When the reaction Rh(acac)* + H* → Rh* + Hacac* on Rh(111) (Hacac: acetylacetone (enol), acac: acetylacetonate) is calculated with optB88-vdW//rev-vdW-DF2 (remark: the same calculation in rev-vdW-DF2 missed its lab check; the saddle is only one stage's, and another may be higher; DFT didn't follow the whole path), the activation barrier from reactants adsorbed at infinite separation is 1.16 eV.